formula	symmetry	theory	average vacancy-set energy [eV]
Ni7PdSi8	P-1	r2SCAN meta-GGA	1.16
ErV2Al20	Fd-3m	r2SCAN meta-GGA	0.56